Relaxed structures from a DFT study of interstitial H at the P core of the Lomer edge dislocation in GaP (F-43m)

They can include metastable forms and reference structures, such as a clean host or a free molecule. Learned potentials proposed many of the starting structures, and made any amorphous part.

The defect in the dipole's cell (Ga280HP280, charge -3), relaxed in r2SCAN:
561
Lattice="19.1433 -19.3605 -1.9294 19.1434 19.3605 1.9258 0 0 15.4207" pbc="T T T"
Ga 19.158 -17.298 -0.002
P 17.357 -15.861 -0.004
P 21.182 -15.922 -0.002
Ga 19.658 -11.775 -0.001
Ga 23.497 -11.815 -0.002
Ga 15.904 -11.681 -0.002
Ga 12.126 -11.544 -0.01
P 25.497 -10.475 -0.002
P 21.598 -10.396 -0.001
P 10.207 -10.255 -0.002
P 14.061 -10.283 -0.003
P 17.819 -10.341 -0.001
Ga 8.307 -6.411 -0.001
Ga 12.138 -6.414 -0.002
Ga 15.892 -6.314 -0.001
Ga 19.631 -6.213 -0.002
Ga 23.49 -6.227 -0.002
Ga 27.429 -6.173 -0.002
Ga 31.333 -6.178 -0.002
P 10.223 -5.16 -0.001
P 6.472 -5.018 -0.001
P 13.976 -5.024 -0.001
P 17.684 -4.844 -0.001
P 21.516 -4.826 -0.002
P 25.403 -4.822 -0.002
P 33.344 -4.784 -0.004
P 29.398 -4.743 -0.002
Ga 9.021 -1.185 -0.001
Ga 11.445 -1.19 -0.001
H 29.288 -1.189 -0.002
Ga 27.736 -1.036 -0.003
Ga 5.339 -0.787 0
Ga 15.139 -0.789 -0.002
Ga 1.483 -0.709 0
Ga 19.035 -0.697 -0.002
Ga 23.02 -0.656 -0.002
Ga 35.894 -0.664 -0.004
Ga 31.902 -0.499 -0.003
Ga 30.982 2.49 1.808
P 18.778 -18.647 1.924
Ga 21.391 -14.557 1.925
Ga 17.573 -14.511 1.924
P 23.405 -13.213 1.925
P 19.538 -13.142 1.926
P 15.821 -13.002 1.927
Ga 10.215 -8.966 1.925
Ga 14.068 -8.987 1.924
Ga 17.835 -8.998 1.926
Ga 21.613 -9.005 1.927
Ga 25.5 -9.045 1.929
P 8.282 -7.699 1.927
P 12.152 -7.705 1.926
P 15.95 -7.636 1.926
P 19.707 -7.591 1.925
P 23.547 -7.631 1.929
P 27.433 -7.6 1.932
Ga 10.227 -3.88 1.926
Ga 6.592 -3.708 1.926
Ga 13.867 -3.712 1.926
Ga 17.511 -3.477 1.924
Ga 21.362 -3.425 1.913
Ga 25.298 -3.427 1.93
Ga 33.463 -3.37 1.922
P 8.472 -2.426 1.925
P 11.986 -2.43 1.927
P 4.93 -2.125 1.927
P 15.531 -2.129 1.927
P 19.336 -2.059 1.925
P 23.25 -2.023 1.928
P 35.558 -2.034 1.92
P 31.557 -1.946 1.908
Ga 7.868 1.83 1.927
Ga 12.573 1.825 1.925
Ga 3.885 2.014 1.928
Ga 16.539 2.017 1.923
Ga 20.387 2.076 1.926
Ga 34.51 2.123 1.912
Ga 27.51 2.468 1.893
P 10.216 2.971 1.927
P 5.994 3.323 1.927
P 14.432 3.328 1.924
P 18.37 3.453 1.924
P 22.079 3.627 1.937
P 32.903 3.758 1.926
P 29.248 3.976 1.867
Ga 8.275 7.402 1.927
Ga 12.149 7.406 1.928
Ga 16.061 7.559 1.929
Ga 19.873 7.636 1.936
Ga 23.634 7.719 1.932
Ga 27.408 7.854 1.924
P 10.214 8.862 1.928
P 14.067 8.894 1.928
P 17.942 9.004 1.932
P 21.724 9.055 1.93
P 25.48 9.112 1.928
Ga 23.693 13.061 1.926
Ga 16.098 13.16 1.926
Ga 19.962 13.154 1.926
P 18.088 14.541 1.926
P 21.907 14.529 1.926
Ga 29.411 -3.319 1.955
P 27.269 -2.115 2.015
Ga 24.032 2.318 2.009
P 25.696 3.883 1.98
Ga 12.121 -11.554 3.836
P 14.056 -10.291 3.846
Ga 19.627 -6.211 3.848
P 21.507 -4.816 3.845
Ga 26.775 -0.661 3.839
Ga 35.843 -0.664 3.845
Ga 31.882 -0.6 3.835
P 20.799 0.732 3.85
P 34.029 0.794 3.844
P 24.64 0.879 3.821
P 28.209 1.232 3.821
P 30.445 1.281 3.813
Ga 33.024 5.071 3.842
Ga 29.297 5.271 3.782
P 31.231 6.515 3.829
Ga 19.153 -17.303 3.852
P 17.354 -15.865 3.854
P 21.177 -15.924 3.853
Ga 19.656 -11.776 3.853
Ga 23.495 -11.819 3.853
Ga 15.904 -11.681 3.853
P 25.497 -10.485 3.852
P 21.597 -10.398 3.853
P 17.819 -10.34 3.854
P 10.215 -10.249 3.856
Ga 8.308 -6.41 3.854
Ga 12.138 -6.414 3.852
Ga 15.888 -6.317 3.854
Ga 23.476 -6.225 3.86
Ga 27.413 -6.157 3.863
Ga 31.337 -6.167 3.872
P 10.224 -5.159 3.854
P 6.473 -5.016 3.854
P 13.975 -5.023 3.853
P 17.678 -4.844 3.852
P 25.381 -4.81 3.869
P 33.343 -4.778 3.854
P 29.394 -4.728 3.89
Ga 9.014 -1.187 3.854
Ga 11.437 -1.19 3.854
Ga 5.329 -0.786 3.855
Ga 15.121 -0.788 3.854
Ga 1.461 -0.708 3.853
Ga 18.985 -0.703 3.853
Ga 22.884 -0.64 3.851
P 7.436 0.512 3.854
P 13.01 0.511 3.854
P 3.521 0.666 3.855
P 16.918 0.675 3.851
Ga 10.214 4.44 3.853
Ga 6.153 4.707 3.855
Ga 14.27 4.71 3.853
Ga 18.161 4.815 3.855
Ga 21.928 4.923 3.886
Ga 25.628 5.157 3.9
P 8.252 5.952 3.853
P 12.172 5.954 3.853
P 16.152 6.158 3.853
P 19.977 6.276 3.867
P 23.689 6.42 3.875
P 27.425 6.583 3.856
Ga 10.221 10.305 3.86
Ga 14.077 10.319 3.862
Ga 17.944 10.389 3.858
Ga 21.729 10.388 3.858
Ga 25.494 10.401 3.856
P 23.617 11.748 3.855
P 12.158 11.761 3.864
P 16.016 11.758 3.856
P 19.862 11.789 3.856
Ga 18.267 15.917 3.854
Ga 22.098 15.886 3.854
P 20.279 17.3 3.852
Ga 27.677 2.536 5.745
Ga 30.973 2.542 5.749
P 18.776 -18.647 5.781
Ga 21.388 -14.559 5.781
Ga 17.576 -14.511 5.781
P 23.403 -13.215 5.78
P 19.538 -13.141 5.781
P 15.822 -13.004 5.781
Ga 25.494 -9.051 5.778
Ga 10.222 -8.961 5.782
Ga 14.061 -8.998 5.781
Ga 17.835 -8.996 5.78
Ga 21.608 -9.007 5.782
P 8.287 -7.697 5.782
P 12.156 -7.701 5.781
P 15.944 -7.643 5.781
P 19.705 -7.588 5.778
P 23.542 -7.635 5.784
P 27.427 -7.61 5.781
Ga 10.223 -3.881 5.782
Ga 6.587 -3.708 5.782
Ga 13.86 -3.714 5.781
Ga 17.498 -3.482 5.78
Ga 21.333 -3.44 5.78
Ga 25.265 -3.388 5.788
Ga 33.454 -3.374 5.78
Ga 29.359 -3.275 5.819
P 8.467 -2.426 5.781
P 11.981 -2.43 5.782
P 4.925 -2.124 5.782
P 15.522 -2.13 5.781
P 19.317 -2.063 5.778
P 23.193 -2.027 5.777
P 27.19 -1.96 5.792
P 35.542 -2.031 5.778
P 31.533 -1.938 5.781
Ga 7.864 1.829 5.782
Ga 12.572 1.827 5.782
Ga 3.88 2.012 5.783
Ga 16.545 2.017 5.78
Ga 20.401 2.074 5.78
Ga 24.142 2.146 5.768
Ga 34.511 2.112 5.77
P 10.215 2.973 5.782
P 5.99 3.322 5.782
P 14.435 3.328 5.782
P 18.381 3.451 5.783
P 22.171 3.542 5.793
P 25.749 3.781 5.783
P 32.919 3.757 5.776
P 29.323 4.094 5.762
Ga 8.275 7.396 5.782
Ga 12.152 7.397 5.782
Ga 16.068 7.55 5.782
Ga 19.876 7.634 5.79
Ga 23.635 7.726 5.799
Ga 27.424 7.855 5.783
P 10.216 8.852 5.782
P 14.075 8.878 5.782
P 17.945 9.002 5.783
P 21.724 9.058 5.789
P 25.489 9.109 5.784
Ga 23.694 13.063 5.782
Ga 16.097 13.161 5.784
Ga 19.961 13.158 5.782
P 18.085 14.543 5.782
P 21.906 14.53 5.782
Ga 19.153 -17.303 7.71
P 17.354 -15.865 7.708
P 21.177 -15.925 7.708
Ga 19.654 -11.777 7.709
Ga 23.493 -11.818 7.708
Ga 15.904 -11.68 7.709
Ga 12.121 -11.554 7.728
P 25.494 -10.482 7.708
P 21.593 -10.399 7.708
P 14.056 -10.29 7.716
P 17.819 -10.338 7.708
P 10.215 -10.249 7.708
Ga 8.306 -6.409 7.71
Ga 12.136 -6.414 7.711
Ga 15.886 -6.318 7.707
Ga 19.624 -6.216 7.708
Ga 23.479 -6.222 7.708
Ga 27.402 -6.18 7.708
Ga 31.327 -6.191 7.707
P 10.222 -5.159 7.71
P 6.471 -5.016 7.71
P 13.973 -5.023 7.71
P 17.676 -4.847 7.708
P 21.503 -4.825 7.708
P 25.387 -4.804 7.708
P 29.377 -4.759 7.708
P 33.33 -4.782 7.706
Ga 9.011 -1.187 7.71
Ga 11.434 -1.19 7.71
Ga 5.326 -0.787 7.71
Ga 15.117 -0.791 7.709
Ga 1.458 -0.709 7.711
Ga 18.98 -0.71 7.708
Ga 22.874 -0.667 7.709
Ga 35.846 -0.67 7.707
Ga 26.803 -0.602 7.708
Ga 31.892 -0.586 7.708
P 7.433 0.511 7.71
P 13.008 0.51 7.709
P 3.518 0.665 7.71
P 16.916 0.669 7.708
P 20.793 0.725 7.709
P 24.663 0.818 7.708
P 34.03 0.789 7.707
P 28.213 1.29 7.708
P 30.452 1.293 7.707
Ga 10.213 4.438 7.71
Ga 6.151 4.705 7.71
Ga 14.271 4.711 7.709
Ga 18.165 4.817 7.71
Ga 21.939 4.894 7.708
Ga 25.652 5.092 7.708
Ga 33.024 5.069 7.707
Ga 29.328 5.324 7.708
P 8.251 5.95 7.71
P 12.172 5.954 7.71
P 16.156 6.157 7.709
P 19.989 6.268 7.708
P 23.713 6.383 7.708
P 31.26 6.546 7.708
P 27.416 6.572 7.708
Ga 10.219 10.297 7.709
Ga 14.084 10.307 7.708
Ga 17.946 10.387 7.709
Ga 21.726 10.398 7.709
Ga 25.5 10.403 7.708
P 12.164 11.741 7.711
P 23.619 11.749 7.708
P 16.017 11.755 7.71
P 19.859 11.794 7.71
Ga 18.258 15.92 7.709
Ga 22.092 15.888 7.708
P 20.27 17.302 7.707
P 18.778 -18.647 9.638
Ga 21.39 -14.558 9.636
Ga 17.573 -14.511 9.639
P 23.404 -13.214 9.635
P 19.537 -13.142 9.636
P 15.821 -13.002 9.636
Ga 25.494 -9.051 9.637
Ga 10.215 -8.966 9.639
Ga 14.068 -8.986 9.639
Ga 17.835 -8.996 9.638
Ga 21.609 -9.007 9.635
P 8.282 -7.699 9.637
P 12.151 -7.704 9.638
P 15.95 -7.635 9.638
P 19.706 -7.588 9.639
P 23.543 -7.635 9.633
P 27.426 -7.609 9.635
Ga 10.222 -3.881 9.638
Ga 6.587 -3.708 9.638
Ga 13.86 -3.714 9.638
Ga 17.497 -3.482 9.636
Ga 21.333 -3.44 9.637
Ga 25.265 -3.388 9.629
Ga 33.455 -3.376 9.635
Ga 29.359 -3.275 9.597
P 8.466 -2.426 9.638
P 11.98 -2.43 9.637
P 4.925 -2.125 9.638
P 15.521 -2.129 9.637
P 19.316 -2.063 9.639
P 23.192 -2.027 9.641
P 27.191 -1.96 9.624
P 35.543 -2.032 9.636
P 31.534 -1.939 9.634
Ga 7.864 1.829 9.637
Ga 12.573 1.826 9.637
Ga 3.88 2.012 9.638
Ga 16.546 2.016 9.636
Ga 20.402 2.072 9.637
Ga 24.141 2.146 9.649
Ga 34.512 2.112 9.644
P 10.215 2.971 9.637
P 5.99 3.321 9.637
P 14.437 3.326 9.635
P 18.383 3.449 9.635
P 22.171 3.542 9.624
P 25.749 3.781 9.633
P 32.919 3.757 9.639
Ga 8.273 7.397 9.637
Ga 12.152 7.398 9.637
Ga 16.068 7.551 9.636
Ga 19.877 7.633 9.627
Ga 23.636 7.726 9.618
Ga 27.424 7.855 9.632
P 10.213 8.852 9.637
P 14.074 8.881 9.637
P 17.945 9.001 9.634
P 21.725 9.058 9.628
P 25.489 9.109 9.633
Ga 23.691 13.064 9.635
Ga 16.092 13.162 9.636
Ga 19.957 13.16 9.637
P 18.079 14.545 9.637
P 21.903 14.531 9.636
Ga 27.677 2.535 9.672
Ga 30.974 2.542 9.665
P 29.323 4.094 9.654
Ga 31.337 -6.168 11.543
P 25.381 -4.81 11.548
P 29.395 -4.728 11.527
Ga 21.928 4.923 11.53
Ga 25.629 5.157 11.517
P 19.977 6.275 11.55
P 23.689 6.419 11.541
Ga 19.158 -17.298 11.563
P 17.357 -15.862 11.566
P 21.182 -15.922 11.563
Ga 19.657 -11.775 11.563
Ga 23.495 -11.819 11.563
Ga 15.904 -11.68 11.565
Ga 12.127 -11.543 11.573
P 25.497 -10.485 11.563
P 21.597 -10.397 11.563
P 10.207 -10.255 11.566
P 14.061 -10.283 11.566
P 17.819 -10.34 11.564
Ga 8.306 -6.411 11.565
Ga 12.136 -6.415 11.565
Ga 15.89 -6.314 11.566
Ga 19.627 -6.211 11.569
Ga 23.477 -6.225 11.556
Ga 27.413 -6.158 11.554
P 10.222 -5.16 11.565
P 6.471 -5.017 11.565
P 13.974 -5.024 11.565
P 17.68 -4.842 11.566
P 21.507 -4.816 11.571
P 33.345 -4.78 11.561
Ga 9.013 -1.187 11.565
Ga 11.437 -1.19 11.565
Ga 5.328 -0.786 11.566
Ga 15.122 -0.787 11.565
Ga 1.461 -0.708 11.567
Ga 18.985 -0.703 11.565
Ga 26.774 -0.662 11.577
Ga 35.843 -0.665 11.568
Ga 22.883 -0.64 11.568
Ga 31.883 -0.6 11.579
P 7.435 0.512 11.566
P 13.009 0.511 11.565
P 3.521 0.666 11.566
P 16.918 0.675 11.566
P 20.799 0.732 11.569
P 34.03 0.794 11.57
P 24.638 0.881 11.595
P 28.208 1.231 11.595
P 30.445 1.281 11.601
Ga 10.214 4.438 11.564
Ga 6.152 4.705 11.565
Ga 14.27 4.708 11.564
Ga 18.163 4.814 11.561
Ga 33.025 5.071 11.572
Ga 29.297 5.271 11.633
P 8.251 5.95 11.565
P 12.172 5.952 11.564
P 16.154 6.156 11.564
P 31.231 6.515 11.585
P 27.425 6.583 11.559
Ga 10.218 10.298 11.565
Ga 14.082 10.308 11.566
Ga 17.945 10.388 11.56
Ga 21.729 10.388 11.559
Ga 25.494 10.4 11.56
P 12.163 11.742 11.563
P 23.616 11.748 11.561
P 16.016 11.755 11.562
P 19.862 11.789 11.561
Ga 18.259 15.919 11.565
Ga 22.092 15.887 11.564
P 20.271 17.301 11.565
P 27.27 -2.116 13.401
Ga 24.031 2.318 13.406
P 25.696 3.882 13.436
P 18.811 -18.645 13.491
Ga 21.391 -14.556 13.491
Ga 17.577 -14.506 13.491
P 23.405 -13.213 13.492
P 19.541 -13.138 13.491
P 15.82 -13.002 13.491
Ga 10.214 -8.966 13.492
Ga 14.069 -8.985 13.492
Ga 17.836 -8.998 13.492
Ga 21.613 -9.005 13.49
Ga 25.501 -9.045 13.487
P 8.28 -7.7 13.493
P 12.151 -7.705 13.492
P 15.951 -7.635 13.492
P 19.707 -7.591 13.493
P 23.548 -7.631 13.488
P 27.434 -7.6 13.485
Ga 10.227 -3.881 13.492
Ga 6.591 -3.709 13.493
Ga 13.867 -3.713 13.492
Ga 17.512 -3.476 13.495
Ga 21.363 -3.425 13.504
Ga 25.3 -3.427 13.487
Ga 33.463 -3.37 13.492
Ga 29.411 -3.319 13.462
P 8.471 -2.427 13.493
P 11.986 -2.431 13.492
P 4.93 -2.125 13.493
P 15.532 -2.13 13.491
P 19.338 -2.059 13.492
P 23.251 -2.023 13.49
P 35.558 -2.035 13.493
P 31.557 -1.946 13.506
Ga 7.868 1.831 13.493
Ga 12.572 1.826 13.494
Ga 3.885 2.014 13.493
Ga 16.538 2.018 13.494
Ga 20.386 2.078 13.492
Ga 34.509 2.123 13.502
Ga 27.51 2.467 13.523
P 10.215 2.973 13.493
P 5.994 3.323 13.493
P 14.431 3.329 13.495
P 18.368 3.455 13.496
P 22.079 3.627 13.48
P 32.903 3.758 13.488
P 29.248 3.976 13.548
Ga 8.275 7.396 13.492
Ga 12.151 7.397 13.491
Ga 16.066 7.55 13.491
Ga 19.874 7.635 13.481
Ga 23.634 7.719 13.484
Ga 27.408 7.854 13.492
P 10.215 8.852 13.492
P 14.073 8.879 13.492
P 17.942 9.002 13.485
P 21.724 9.055 13.486
P 25.48 9.112 13.488
Ga 23.693 13.061 13.49
Ga 16.099 13.158 13.49
Ga 19.962 13.153 13.49
P 18.087 14.54 13.49
P 21.906 14.528 13.491
Ga 30.981 2.491 13.606
P 7.442 0.512 15.42
P 13.02 0.509 15.42
P 3.535 0.667 15.421
P 16.943 0.671 15.419
P 20.866 0.743 15.42
P 34.095 0.774 15.417
P 26.837 1.139 15.418
P 24.564 1.164 15.418
P 30.372 1.21 15.417
Ga 10.212 4.44 15.421
Ga 6.153 4.707 15.421
Ga 14.263 4.714 15.42
Ga 18.149 4.823 15.421
Ga 21.897 4.95 15.419
Ga 25.616 5.125 15.418
Ga 33.026 5.066 15.417
Ga 29.297 5.298 15.418
P 8.252 5.953 15.422
P 12.168 5.958 15.421
P 16.144 6.164 15.422
P 19.953 6.299 15.419
P 23.687 6.413 15.419
P 31.239 6.522 15.418
P 27.404 6.578 15.418
Ga 10.222 10.304 15.415
Ga 14.079 10.317 15.414
Ga 17.949 10.382 15.418
Ga 21.729 10.385 15.419
Ga 25.492 10.399 15.418
P 23.615 11.747 15.418
P 12.16 11.76 15.411
P 16.021 11.753 15.418
P 19.863 11.787 15.419
Ga 18.268 15.916 15.418
Ga 22.098 15.885 15.418
P 20.279 17.3 15.42
